{"formula": "monoclinic InGaAl2Se5S", "sg": "Pm, #6", "xc": "HSE06", "remark": "doubtful: it includes the strain energy of another functional's geometry", "alloy formation enthalpy from the Pm parent compounds InGaAl2Se6 and InGaAl2S6 [meV per atom]": 12.51}